{"formula": "Bi", "case": "(11-20) film, about 12 Å thick, with In for the outermost Bi", "xc": "DFT (PBE)", "work function φ [eV]": 3.72}
{"formula": "InN", "sg": "F-43m", "case": "(110) surface, 8.8 Å film", "xc": "HSE06 hybrid DFT", "calculated smallest direct gap [eV]": 1.229, "lab value": "bulk InN (zincblende, F-43m): band gap 0.61 eV (direct)"}